DFT results

1. Te$_{2}$SO$_{7}$ (Pmn2$_{1}$): an optimally tuned hybrid (PBE-based, with a spin-orbit correction) theoretical excess of the least direct gap over the band gap, by the optimally tuned hybrid 0.06 eV
2. double perovskite Ba$_{2}$YSbO$_{6}$: an optimally tuned hybrid (PBE-based, with a spin-orbit correction) theoretical excess of the least direct gap over the band gap, by the optimally tuned hybrid 0.00 eV
3. defect chalcopyrite CdGa2S4 (I-4): an optimally tuned hybrid (PBE-based, with a spin-orbit correction) theoretical excess of the least direct gap over the band gap, by the optimally tuned hybrid 0.00 eV
4. Lu3TaO7 (C2221): an optimally tuned hybrid (PBE-based, with a spin-orbit correction) theoretical excess of the least direct gap over the band gap, by the optimally tuned hybrid 0.14 eV
5. Al2Si4O11 (P1): an optimally tuned hybrid (PBE-based) theoretical excess of the least direct gap over the band gap, by the optimally tuned hybrid 0.00 eV, tuned share of exact exchange at short range 39.5 %, spread of the Wannier function that it's tuned on 0.78 Å²
6. InBr (Cmcm): an optimally tuned hybrid (PBE-based, with a spin-orbit correction) theoretical excess of the least direct gap over the band gap, by the optimally tuned hybrid 0.40 eV
7. SrBeF$_{4}$ (I4$_{1}$/a): an optimally tuned hybrid (PBE-based, with a spin-orbit correction) theoretical excess of the least direct gap over the band gap, by the optimally tuned hybrid 0.04 eV
8. double perovskite Ba$_{2}$InTaO$_{6}$: an optimally tuned hybrid (PBE-based, with a spin-orbit correction) theoretical excess of the least direct gap over the band gap, by the optimally tuned hybrid 0.00 eV
9. CaS$_{2}$O$_{6}$ (P2$_{1}$/c): an optimally tuned hybrid (PBE-based) theoretical excess of the least direct gap over the band gap, by the optimally tuned hybrid 0.00 eV, tuned share of exact exchange at short range 36.8 %, spread of the Wannier function that it's tuned on 3.03 Å²
10. Cs$_{3}$SbS$_{3}$ (P2$_{1}$3): an optimally tuned hybrid (PBE-based, with a spin-orbit correction) theoretical excess of the least direct gap over the band gap, by the optimally tuned hybrid 0.06 eV
11. ordered MgSe$_{0.5}$S$_{0.5}$ (R$\bar{3}$m): an optimally tuned hybrid (PBE-based, with a spin-orbit correction) theoretical excess of the least direct gap over the band gap, by the optimally tuned hybrid 0.95 eV
12. CsBiF$_{6}$ (R$\bar{3}$): an optimally tuned hybrid (PBE-based, with a spin-orbit correction) theoretical excess of the least direct gap over the band gap, by the optimally tuned hybrid 0.30 eV
13. KMgBe$_{3}$F$_{9}$ (P$\bar{6}$c2): an optimally tuned hybrid (PBE-based) theoretical excess of the least direct gap over the band gap, by the optimally tuned hybrid 0.12 eV, tuned share of exact exchange at short range 49.5 %, spread of the Wannier function that it's tuned on 0.54 Å²
14. LiSrAgTe$_{2}$ (P3m1): an optimally tuned hybrid (PBE-based, with a spin-orbit correction) theoretical excess of the least direct gap over the band gap, by the optimally tuned hybrid 0.00 eV
15. ordered Cs$_{0.5}$Li$_{0.5}$AsO$_{3}$ (P1): an optimally tuned hybrid (PBE-based, with a spin-orbit correction) theoretical excess of the least direct gap over the band gap, by the optimally tuned hybrid 0.21 eV
16. Cs$_{2}$PbTa$_{2}$O$_{7}$ (Fmm2): an optimally tuned hybrid (PBE-based, with a spin-orbit correction) theoretical excess of the least direct gap over the band gap, by the optimally tuned hybrid 0.62 eV